Computed values

optB88-vdW//rev-vdW-DF2 run on CH3C(CH2)OH(a) → CH3C(CH)OH(a) + H(a) on the Ir(100) facet (remark: not checked against measurements) finished: reaction energy (each species adsorbed separately) = -0.24 eV
optB88-vdW//rev-vdW-DF2 run on reaction CH3* → CH2* + H* on Si-terminated IrSi(011) (axes b < a < c) precovered with 8.9 CH3 per nm², 1.57 nm² cell (remark: not checked against measurements; the layer has a lower arrangement that the search missed) finished: reaction energy (each species adsorbed separately) = -0.44 eV
rev-vdW-DF2 run on surface step H2* + I* → HI* + H* over Si-terminated Mo5Si3(110) (remark: not checked against measurements) finished: reaction energy (each species adsorbed separately) = 0.98 eV
optB88-vdW//rev-vdW-DF2 run on reaction Al(acac)Cl* → AlCl* + acac* on Al/Cu-terminated η2-CuAl(001) (axes b < c < a), acac: acetylacetonate (remark: this method puts whole depositions too far uphill) finished: reaction energy (each species adsorbed separately) = 1.19 eV
rev-vdW-DF2 run on the reaction CH2NH2* → CH2* + NH2* on Al-terminated Ni2Al3(10-11) (remark: not checked against measurements) finished: reaction energy (each species adsorbed separately) = -1.09 eV
HSE06-D3(BJ)//r²SCAN+rVV10 run on hydroxylated α-Al2O3 (0001) with a bridging OH density of 15.3 nm⁻², reaction O-H* + AlHMe2 → O-AlMe2* + H2 (first ligand exchange), 1.37 nm² cell (remark: not checked against measurements; other bonds change too) finished: reaction energy (from the separated reactants to the separated products) = -2.06 eV, reaction energy (from the separated reactants to the adsorbed products, before desorption) = -2.17 eV, desorption energy of the gaseous product = 0.12 eV
PBE0-D3(BJ) on r²SCAN+rVV10 geometries run on Si40C44H60 model of a-SiC:H at 42 at% H, reaction Si-C + HBr → Si-Br + H-C of one molecule with one Si-C bond, at one 1.88 Å bond picked as typical, with the attacked Si bonded to 4 C, and the leaving C to 2 H and 2 Si at angles of 107°, 108° and 111° to the bond (remark: the same calculation in r2SCAN+rVV10 missed its lab check on reaction energies; the glass is a bond-switching model) finished: reaction energy (from the free gas and the empty glass, negative if favourable) = 1.21 eV
r²SCAN+rVV10//rev-vdW-DF2 run on dissociation of adsorbed SiH2Cl2 into SiHCl2* and H* on Si-terminated CoSi2(111) bearing 1.3 ⁱPr-amd per nm², 1.49 nm² cell, iPr-amd: N,N'-diisopropylacetamidinate (remark: not checked against measurements) finished: reaction energy (each species adsorbed separately) = -1.52 eV
rev-vdW-DF2 run on reaction [CH3][N]1[SiH2]2[N]([CH3])[C]12[CH3]* → cyclo[C(CH3)(NCH3)N(CH3)SiH2]* on Ni/Si-terminated NiSi(010) (axes b < a < c) (remark: not checked against measurements; a bond is so stretched that an adsorbate may be little more than its pieces) finished: reaction energy (each species adsorbed separately) = 0.55 eV
r²SCAN+rVV10//rev-vdW-DF2 run on surface reaction Si3H8_ad → SiH3SiH2SiH2_ad + H_ad on Si-terminated Mo3Si(110) in the presence of 7.4 coadsorbed Br per nm², 1.35 nm² cell (remark: not checked against measurements; it may split as it lands) finished: reaction energy (each species adsorbed separately) = 0.24 eV
r²SCAN+rVV10 run on hydrogenated silicon-rich silicon nitride (SRN, a-SiN:H, H atomic fraction 13%) represented by Si52N56H16, reaction Si-N + HBr → Si-Br + H-N of one molecule with one Si-N bond, mean over 3 typical bonds (remark: this method missed its lab check on reaction energies; the glass is a bond-switching model; many such bonds gave no path; at some sites the attacked bond doesn't fully break) finished: reaction energy (from the free gas and the empty glass, negative if favourable) = 0.14 eV
r²SCAN+rVV10//rev-vdW-DF2 run on CHNH* → HCN* + H* step on the (101) face of Al/Cu-terminated θ-CuAl2 (remark: not checked against measurements) finished: reaction energy (each species adsorbed separately) = 0.15 eV